Calculated properties

lutetium aluminum oxide (LuAlO3) in Imma, orthorhombic / mBJ / calculated direct gap Eg,dir 6.685 eV
K2SiO3 in C2/c, monoclinic, constrained to the K2CO3 lattice / HSEsol / calculated direct gap Eg,dir 4.344 eV